r2SCAN+rVV10 predicts that the etch step (*O)3Si(CH3) + HF(g) + H2O(g) → (*O)2SiF(CH3) + *OH + H2O(g) (HF breaking the Si-O back bond, with H2O as the proton's relay) on a-SiO$_{2}$ surface at a coverage of 4.1 Si-CH$_{3}$ nm⁻² (initial coordination shell of the reacting Si: 3 O at 1.61, 1.64 and 1.66 Å plus 1 C at 1.84 Å, scissile bond 1.66 Å, supercell area 1.45 nm²) (remark: one patch of a glass that a learned potential made; one site of one small amorphous model; charges from the smooth valence density) has a Bader charge of the reacting Si atom at the transition state of 3.13 e and a Bader charge of the reacting F atom at the transition state of -0.85 e.
harmonic transition-state theory on RPBE//rev-vdW-DF2 gives the elementary step cyclo[C(CH$_{2}$CH$_{3}$)(SiCl$_{3}$)CHCHCHCH]* ⟶ cyclo[C(CH$_{2}$CH$_{3}$)(SiCl$_{2}$)CHCHCHCH]* + Cl* on the Ni-terminated (100) facet of δ-Ni$_{2}$Si in the cell setting b < a < c a log10 of the forward rate constant in s⁻¹ (200 °C) of 0.9, a log10 of the forward rate constant in s⁻¹ (300 °C) of 2.8, a log10 of the forward rate constant in s⁻¹ (400 °C) of 4.2, a log10 of the backward rate constant in s⁻¹ (300 °C, per site at unit coverages) of -4.8 and a log10 of the reaction probability per collision from the gas (300 °C) of -13.5.
HSE06 (relaxed in HSE06) gives amorphous Ga$_{2}$O$_{3}$ with one O atom replaced by N (in place of an O atom that had three Ga nearest neighbors at 1.90, 1.90 and 1.98 Å) (remark: a learned potential made the glass; not checked against measurements, and a related check on crystals missed; one site in one model) an effective correlation energy U of 0.60 eV.
r2SCAN+rVV10 gives Si2Cl6 adsorbed on β-Si3N4(0001) with 6.0 F and 6.0 NH per nm² (coverage 0.67 per nm², intact) a net Bader charge on the adsorbate of 0.04 e and a vacuum level shift on adsorption of -0.03 eV.
r2SCAN-D4//ωB97X-D3(BJ) gives the gas-phase ion-pair formation e⁻ + InMe2(CH2tBu) → InMe2⁻ + CH2tBu⁺ (rearranged) + e⁻ (remark: not checked against measurements) a thermochemical threshold energy at 0 K of 7.61 eV.
ωB97X-D3(BJ) gives Ru(C$_{6}$H$_{6}$) + CH$_{3}$CH$_{2}$I → Ru(C$_{2}$H$_{5}$)(C$_{6}$H$_{6}$)I (gas phase, oxidative addition) a Hirshfeld charge on the Ru in the product of 0.32 e.
r2SCAN-D4/SMD//B3LYP-D4 with no outer waters predicts that the aqueous conversion of [Mn(C2H3O2)(H2O)4]⁺ (distorted octahedral, sextet, ligand bound by 2 carboxyl O) to [Mn(C2H3O2)(H2O)3]⁺ (trigonal bipyramidal, sextet, ligand bound by 2 carboxyl O) (balanced by liquid water; ligand, in any protonation state: acetate) (remark: not checked against measurements) has a standard Gibbs energy change at 25 °C of 17.3 kJ/mol.
r2SCAN with HSE06 band edges predicts that Ru$_{\mathrm{i}}$ in m-HfO$_{2}$ (remark: a lower state may be missing; a charge may not be stable; the carriers may be the host's own) has a highest stable charge of 5 e.
PBE0-D3(BJ)/SMD//B3LYP-D4 predicts that the aqueous oxidation of the Ge-H bond of Ge(GeH3)2(OH)-H (a cluster model of germanium) by peracetic acid (3 further explicit waters, etchant at 1 mol/L, one-step oxidation) (remark: this method missed its lab check) has a Gibbs energy of the reactant complex relative to the separated reactants (25 °C) of 12.2 kJ/mol, a Gibbs energy of the transition state relative to the separated reactants (Ge-O forms, H-O forms, Ge-H breaks and O-O breaks, 25 °C) of 85.2 kJ/mol and a Gibbs energy of the product complex relative to the separated reactants (25 °C) of -367.4 kJ/mol.
transition-state theory on optB88-vdW//r2SCAN+rVV10 predicts that the reaction Zr(NMe2)4 → C8H23N4Zr* + H* (by C-H scission; Zr(NMe2)4 = tetrakis(dimethylamido)zirconium) on bare Co(0001) surface (surface cell area 0.84 nm², p = 10 Pa) (remark: r2SCAN+rVV10 missed its lab check on sticking probabilities; assumes that the H is carried off; crowded by its periodic images; with estimated vibrations) has a log10 of the net rate per site in s⁻¹, ignoring competing reactions (150 °C) of 4.2, a log10 of the net rate per site in s⁻¹, ignoring competing reactions (250 °C) of 4.1, a log10 of the net rate per site in s⁻¹, ignoring competing reactions (350 °C) of 4.1 and a log10 of the net rate per site in s⁻¹, ignoring competing reactions (450 °C) of 4.1.
PBEsol gives H$_{\mathrm{i}}$ in monoclinic ZrO$_{2}$ (in the q = +1 charge state) a distance from H to O (the nearest O) of 0.99 Å, a stretching force constant between H and O (the nearest O) of 36.3 eV/Å², a distance from H to O (the 2nd nearest O) of 1.88 Å, a stretching force constant between H and O (the 2nd nearest O) of -1.1 eV/Å², a distance from H to O (the 3rd nearest O) of 2.25 Å and a stretching force constant between H and O (the 3rd nearest O) of -0.6 eV/Å².
TASK on r2SCAN geometries predicts that ZnO (P63mc) with Zr on 1.39% of the Zn sites (5.9×10²⁰ cm⁻³) (periodic array of neutral dopants, at the undoped r2SCAN lattice, no spin-orbit coupling) (remark: the same calculation in HSE06 missed its lab check) has a calculated change in the band gap on doping (between the host-like band edges) of -0.057 eV.
r2SCAN + Boltzmann transport with a constant relaxation time predicts that intermetallic Ta$_{6}$Zn$_{7}$ in R$\bar{3}$m (r2SCAN-relaxed structure) (remark: this method missed its lab check on Hall coefficients for a constant mean free path) has an ordinary weak-field Hall coefficient at 295 K (negative if electron-like) (field along a) of 6.11 ×10⁻¹⁰ m³/C, an ordinary weak-field Hall coefficient at 295 K (negative if electron-like) (field along c) of -19.3 ×10⁻¹⁰ m³/C and an ordinary weak-field Hall coefficient at 295 K (negative if electron-like) (averaged over directions) of -2.35 ×10⁻¹⁰ m³/C.
DD-RSH-CAM predicts that As on Se's site in alpha-GeSe in Pnma (remark: this method missed its lab check) has a highest stable charge of 0.00 e and a lowest stable charge of -1 e.
optB88-vdW//rev-vdW-DF2 gives the reaction MoCl4* + Al* → MoCl3* + AlCl* on Mo(110) (remark: this method puts whole depositions too far uphill) a reaction energy (each species adsorbed separately) of 0.54 eV.
DD-PBE0 on HSE06 geometries gives F$_{\mathrm{i}}$ in InGaZnO$_{4}$ (indium gallium zinc oxide) in P2/m (row-ordered Ga/Zn, charge state 0, S = 1/2, approximate Cs symmetry) a net spin on all the F atoms of 0.03 electrons, a net spin on all the Ga atoms of -0.02 electrons, a net spin on all the In atoms of 0.00 electrons, a net spin on all the O atoms of 0.99 electrons and a net spin on all the Zn atoms of 0.01 electrons.
transition-state theory on optB88-vdW//r2SCAN+rVV10 predicts that the reaction [C4H7O]* + HfCp(NMe2)3 → NMe2* + [C4H7O]Hf(C5H5)(NMe2)2* (HfCp(NMe2)3 = (cyclopentadienyl)tris(dimethylamido)hafnium) at a full inhibitor layer of butanal (bound by butanal → C4H7O* + ½ H2; 3.8 per nm²), less one molecule per cell, on bare Ru(0001) surface (surface cell area 1.57 nm², p = 10 Pa) (remark: not checked against measurements; from a constrained structure, not a true saddle; the product can fall back, so it assumes a further step that takes 1 s; with estimated vibrations) has a log10 of the net rate per site in s⁻¹, ignoring competing reactions (150 °C) of -5.9, a log10 of the net rate per site in s⁻¹, ignoring competing reactions (250 °C) of -6.2 and a log10 of the net rate per site in s⁻¹, ignoring competing reactions (350 °C) of -7.6.
rev-vdW-DF2//r2SCAN+rVV10 gives the reaction OH* + AcOH → OAc* + H2O (AcOH = acetic acid) on TiN(111) covered by a complete O layer continuing the N sublattice, with H on one third of the O atoms (slab cell with a surface area of 0.93 nm²) (remark: not checked against measurements) a reaction energy (from the separated reactants to the adsorbed products) of -0.55 eV, a reaction energy (from the separated reactants to the separated products) of 0.19 eV and a desorption energy of the gaseous product of 0.74 eV.
RPBE//r2SCAN+rVV10 gives the etch step *NiCl + *Cl → NiCl2(g) (the Ni is an adatom, and takes Cl from the terrace) on NiAl(110) with 1.1 Cl per nm² on its terrace (A = 0.92 nm² per surface cell) (remark: not checked against measurements; the saddle may be that of another motion) an activation barrier of -0.04 eV.
rev-vdW-DF2 gives dissociation of adsorbed C$_{2}$H$_{5}$ into C$_{2}$H$_{4}$* and H* on Si-terminated C54 TiSi$_{2}$(111) (remark: this method missed its lab check) an activation barrier from the adsorbed reactant of 1.36 eV.
PBEsol at r2SCAN's lattice gives interstitial O next to interstitial O in bixbyite In2O3 in Ia-3 (charge 0, C1 symmetry, local vibrational mode: the 2nd highest of 2, mainly a stretch of O-O) (remark: its lab check passed, but had no case like this) a harmonic wavenumber of 910 cm-1.
transition-state theory with Eckart tunneling on ωB97M-V//ωB97X-D3(BJ) gives the gas-phase protolysis Ru(EtCp)(dmpd) + CH3OH → Ru(CH3O)(EtCp) + Hdmpd (Hdmpd: 2,4-dimethyl-1,3-pentadiene, dmpd: 2,4-dimethylpentadienyl) (remark: this method missed its lab check on rates) a log10 of the rate constant in cm³ molecule⁻¹ s⁻¹ (100 °C, high-pressure limit) of -30.3, a log10 of the rate constant in cm³ molecule⁻¹ s⁻¹ (200 °C, high-pressure limit) of -25.3, a log10 of the rate constant in cm³ molecule⁻¹ s⁻¹ (300 °C, high-pressure limit) of -23.0 and a log10 of the rate constant in cm³ molecule⁻¹ s⁻¹ (400 °C, high-pressure limit) of -21.7.
r2SCAN gives vanadium substituting for Co in CoSi$_{2}$ (cobalt silicide) in Fm$\bar{3}$m a relaxation volume (192-site supercell) of 8.5 Å³, a distance from the defect atom to the nearest Si atom of 2.35 Å, a displacement of the V defect atom from the center of its site of 0.52 Å and a Bader charge of the V defect atom of 0.69 e.
r2SCAN+rVV10 with HSE06 band edges predicts that Sb on Se's site in cristobalite-like GeSe2 in I-42d (remark: this method missed its lab check) has a transition level above valence band (+1/0) of 0.76 eV, a transition level below conduction band (+1/0) of 1.61 eV, a transition level above valence band (0/-1) of 1.59 eV and a transition level below conduction band (0/-1) of 0.78 eV.
HSE06 (partly with r2SCAN force constants) + T-matrix and Boltzmann transport predicts that Sb on Al's site in alpha-Al2O3 in R-3c (charge +2, no free-carrier scattering, 1e20 defects/cm³) (remark: the same calculation in r2SCAN missed its lab check on dopants that give free carriers; the defect's scattering is probably a little low) has a mean phonon-defect scattering rate from the force-constant change alone (2 THz) of 0.21 ns⁻¹, a mean phonon-defect scattering rate from the force-constant change alone (3 THz) of 1.2 ns⁻¹, a mean phonon-defect scattering rate from the force-constant change alone (4 THz) of 4.1 ns⁻¹, a mean phonon-defect scattering rate from the force-constant change alone (6 THz) of 28 ns⁻¹, a mean phonon-defect scattering rate from the force-constant change alone (8 THz) of 77 ns⁻¹ and a mean phonon-defect scattering rate from the force-constant change alone (12 THz) of 140 ns⁻¹.
a collision-limit estimate on ωB97M-V//PBE0-D3(BJ) predicts that the gas-phase reaction V(SH)4 → V(SH)3 + SH (remark: not checked against measurements; unsure, as CCSD(T) disagrees) has a log10 of an upper bound on the high-pressure rate constant in s⁻¹ (200 °C) of -6.9, a log10 of an upper bound on the high-pressure rate constant in s⁻¹ (300 °C) of -2.5 and a log10 of an upper bound on the high-pressure rate constant in s⁻¹ (400 °C) of 0.6.
ωB97M-V//ωB97X-D3(BJ) predicts that the gas-phase dissociation MgCl(OiPr)⁻ → MgCl⁻ + OiPr (remark: not checked against measurements) has a dissociation energy at 0 K of 3.12 eV.
r2SCAN+rVV10//rev-vdW-DF2 gives the cyclo[CH$_{2}$CHCHCHCHCH] surface species on iridium (211) (remark: the same calculation in rev-vdW-DF2 missed its lab check) a formation energy (against CH4(g) and H2(g)) of 3.81 eV.
ωB97M-V//ωB97X-D3(BJ) predicts that the gas-phase dissociation Sn(allyl)Me3 → Sn(allyl)Me2 + CH3 (remark: not checked against measurements) has a bond dissociation energy at 0 K of 2.95 eV.
HSE06 on r2SCAN geometries gives an O atom (neighbours Zn at 1.87 Å (which has 5 O), Zn at 1.89 Å (4 O), Zn at 1.93 Å (4 O); 2.31 Å from the defect) at interstitial H (charge 0; as H on metal; nearest metals Zn at 1.8 Å, Zn at 1.9 Å, Zn at 2.8 Å, Zn at 3.1 Å and Ga at 3.3 Å) in a-Ga-Zn-O (cation ratio Ga:Zn = 2:1) (remark: a learned potential made the glass; this form is never the stable one in HSE06) an isotropic ¹⁷O hyperfine coupling of -56.0 MHz, a principal ¹⁷O hyperfine value (smallest in size) of -19.0 MHz, a principal ¹⁷O hyperfine value (middle in size) of -21.0 MHz and a principal ¹⁷O hyperfine value (largest in size) of -127 MHz.
PBEsol predicts that a random distribution of Sc on the Si sublattice of ScSi (scandium silicide) in Cmcm (defect-to-lattice-site ratio 6.2:100, corresponding to 12% of the silicon positions) has a typical distance from Si to the nearest Si of 2.43 Å, a typical distance from Si to the nearest Sc of 2.71 Å and a typical distance from Sc to the nearest Sc of 3.04 Å.
r2SCAN-D4//ωB97X-D3(BJ) predicts that dissociative ionization of gas-phase RuO$_{3}$ by electron impact to give RuO$_{2}$⁺ + O + 2e⁻ (remark: not checked against measurements) has a thermochemical threshold energy at 0 K of 14.58 eV.